compound	symmetry	system	theory	remark	result	observed
Ba₂SrAg	P4mm, tetragonal	-	hybrid DFT (HSE06)	-	calculated band gap 0.00 eV	-
Bi₂OS₂	P4/nmm, tetragonal	(110) in-plane biaxial strain of +3%, no out-of-plane cell relaxation	MACE-MPA-0+D3(BJ) (machine-learned potential)	-	energy relative to the unstrained cell 19.26 meV/atom; mean in-plane stress, positive in tension 4.370 GPa	-
MgSe	P42/mnm	+3.38% shear strain between [001] and [110]	DD-r2SCANH	-	calculated smallest direct gap 4.472 eV	unstrained MgSe (zinc blende, F-43m): band gap 4.05 eV (300 K)
LaYSe4	C2/m	-	DFT (r2SCAN)	-	elastic Debye temperature 215.4 K	-
SrO3	Aea2	+1.5% shear strain between [100] and [010]	DFT (PBEsol)	-	calculated band gap 2.25 eV	-
FePt (iron platinum)	Fddd, orthorhombic	-	DFT-LDA	-	net magnetic moment 1.60 μB per atom	FePt (L1_0, P4/mmm): saturation moment per atom 1.7 μB (approximate value, magnetometry)
wurtz-stannite Ag₂CdSiS₄	-	+1.2% shear, axes [010] and [100]	hybrid DFT (HSE06)	-	mean distance to the nearest neighbour 2.286 Å; shortest distance from Si to its first shell of neighbours 2.127 Å; longest distance from Si to its first shell of neighbours 2.144 Å	-
In₃Ga₂P₂Sb₃	C2, monoclinic	(010) in-plane biaxial strain of +1.6%, no out-of-plane cell relaxation	DFT (r2SCAN)	without LO-TO splitting	highest zone-center phonon frequency 316 cm⁻¹	-
Pd₄ZnCuAl₂	Cmmm, orthorhombic	-	hybrid DFT (HSE06)	-	calculated band gap 0.00 eV	-
Zr₄Ta₄CuAu₃	I4mm, tetragonal	-	EAM (force field)	doubtful: it relaxed to a cell whose proportions differ from the given one's by over 8%	volume 19.3 Å³ per atom	-
SnC₅Si₂	Amm2, orthorhombic	-	DFT (r2SCAN)	-	formation energy 1.02 eV per atom	-
Ta₃WCo₂	Fmm2, orthorhombic	-0.75% (001) biaxial strain	EAM (force field)	-	lowest optical phonon at the zone centre (negative if imaginary) 83.56 cm⁻¹	-